Simulation summary

We ran r2SCAN+rVV10 on the reaction Si-N + NH3 → Si-NH2 + H-N of one molecule with one Si-N bond in SiN:H (Si-rich, amorphous, H content 13 at.%, model Si₅₂N₅₆H₁₆) (at one 1.78 Å bond picked as typical, with the attacked Si bonded to 3 N and 1 Si, and the leaving N to 3 Si at angles of 116° and 122° to the bond) (remark: barely checked against measurements; the glass is a bond-switching model; probably about 0.2 eV too low, to judge by coupled cluster on molecules; the attacked bond doesn't fully break) and found that its transition-state energy (relative to the free gas and the empty glass) is 1.94 eV and its activation barrier (from the molecule's lowest state beside the bond) is 2.55 eV.

When the reaction [C2H3O2]* + MoCl5 → Cl* + [C2H3O2]MoCl4* at a full inhibitor layer of acetic acid (bound by AcOH + OH* → C2H3O2* + H2O; 3.9 per nm²) on amorphous Ta₂O₅ with 4.7 OH/nm² (1.27 nm² cell) is calculated with r2SCAN+rVV10 (remark: not checked against measurements; from a constrained structure, not a true saddle; one patch of a glass that a learned potential made; the slab has a lower form), the transition-state energy (relative to the separated reactants) is -0.88 eV and the activation barrier (from the adsorbed state) is 0.59 eV.